r2SCAN run on manganese mononitride in P63/mmc (remark: not the ground state) finished: density of states within about 0.2 eV of the Fermi energy = 0.516 states/eV per atom, mean Fermi speed = 3.601 10⁵ m/s, spin polarization near the Fermi level = -44.18 %, largest on-site spin moment = 2.631 μB [experimental value: MnN (θ, tetragonally distorted rocksalt, I4/mmm): ordered moment 3.3 μB (for Mn, 298 K, neutron powder diffraction)]
PBE run on Ti3NbC2Si2 in Pmm2 finished: density of states within about 0.2 eV of the Fermi energy = 0.647 states/eV per atom
PBEsol run on ordered Hf0.25Ti0.75Si in Pm, -0.5% (001) biaxial strain finished: density of states within about 0.2 eV of the Fermi energy = 0.291 states/eV per atom, E_strained − E_unstrained = 0.783 meV per atom, average in-plane stress (σxx + σyy)/2 (tensile > 0) = -1.473 GPa
PBE run on Si5Sn in R32 finished: density of states within about 0.2 eV of the Fermi energy = 0.390 states/eV per atom
PBEsol run on Ga2Hg3Pt3 in Pmm2 finished: density of states within about 0.2 eV of the Fermi energy = 0.338 states/eV per atom
PBE run on Al2Zr4CN in P-3m1 finished: density of states within about 0.2 eV of the Fermi energy = 0.373 states/eV per atom
PBE run on ordered Sc2FeIn0.5Al0.5 in Pmmm, +2.4% (010) biaxial strain finished: density of states within about 0.2 eV of the Fermi energy = 0.404 states/eV per atom, E_strained − E_unstrained = 10.64 meV per atom, average in-plane stress (σxx + σyy)/2 (tensile > 0) = 3.837 GPa
PBEsol run on Mg3GaN in Pm-3m finished: density of states within about 0.2 eV of the Fermi energy = 0.295 states/eV per atom, Voigt–Reuss–Hill shear modulus = 55.19 GPa, VRH Young's modulus = 133.6 GPa, elastic stiffness coefficient c11 = 134.1 GPa, elastic stiffness coefficient c12 = 48.43 GPa, elastic stiffness coefficient c44 = 65.40 GPa
PBE run on A15 niobium stannide, external pressure of 9 GPa finished: density of states within about 0.2 eV of the Fermi energy = 1.388 states/eV per atom
optB88-vdW run on NbGaS4 in R-3m, cell parameters taken from InNbS4 finished: density of states within about 0.2 eV of the Fermi energy = 0.365 states/eV per atom
PBE+SOC run on ordered NbAs0.5P0.5 in Imm2, -1% (100) biaxial strain (remark: doubtful) finished: density of states within about 0.2 eV of the Fermi energy = 0.164 states/eV per atom
LDA run on ordered Al0.5In0.5As in P-3m1, external pressure of 1 GPa finished: density of states within about 0.2 eV of the Fermi energy = 0.452 states/eV per atom
LDA run on Si2VMo2N5 in R3m, uniaxial strain ∥ [0001]: +1.5%, transverse dimensions constant finished: density of states within about 0.2 eV of the Fermi energy = 0.428 states/eV per atom
LDA run on Ga3SbN4 in P-43m finished: density of states within about 0.2 eV of the Fermi energy = 0.258 states/eV per atom
r2SCAN run on TaTiSi2 in Cmmm, -3% biaxial strain in the (001) plane finished: density of states within about 0.2 eV of the Fermi energy = 0.464 states/eV per atom
PBE run on MnP-type nickel monosilicide, external pressure of 20 GPa finished: density of states within about 0.2 eV of the Fermi energy = 0.216 states/eV per atom
r2SCAN+SOC run on SnPb5Si2 in P3m1 finished: density of states within about 0.2 eV of the Fermi energy = 0.200 states/eV per atom
PBEsol run on Ag3Sb in Pm-3m finished: density of states within about 0.2 eV of the Fermi energy = 0.289 states/eV per atom
PBE run on Cu3Pd5 in I4/mmm, on the lattice of Cu3Ni5 finished: density of states within about 0.2 eV of the Fermi energy = 0.605 states/eV per atom
r2SCAN run on Co2PtPdO4 in C2/m finished: density of states within about 0.2 eV of the Fermi energy = 0.139 states/eV per atom
PBE run on HfTaSi4 in F222 finished: density of states within about 0.2 eV of the Fermi energy = 0.220 states/eV per atom
revTPSS run on TiZnNd2O6 in P4/mmm (remark: doubtful: the cells may be in different spin or electronic states, so their differences needn't come from the stated change) finished: density of states within about 0.2 eV of the Fermi energy = 0.474 states/eV per atom, spin polarization near the Fermi level = 91.75 %, largest on-site spin moment = 2.899 μB
revTPSS run on rutile vanadium dioxide in P42/mnm, +2.25% [001]/[110] shear strain finished: density of states within about 0.2 eV of the Fermi energy = 0.481 states/eV per atom, spin polarization near the Fermi level = 99.81 %, largest on-site spin moment = 1.070 μB
r2SCAN run on Si2GeSn in P3m1 finished: density of states within about 0.2 eV of the Fermi energy = 0.191 states/eV per atom